## TaNb3N4 (space group Cm), neutral niobium monovacancy (site 2 of 3), 24-site supercell, all Δμ = 0 relative to the elemental phases
DFT-PBEsol results
defect formation energy: 3.6 eV

## epsilon-hafnium dihydride (space group I4/mmm), substitutional tungsten impurity at the hafnium site, 1 in every 16 substituted
DFT (LDA) results
density of states within about 0.4 eV of the Fermi level: 0.262 states/eV per atom